First-principles data

* VFeLi₂O₄ [I4̄m2], start: r²SCAN+U: DFT (r2SCAN+U) band gap of the r2SCAN+U run from which G0W0 starts 0.74 eV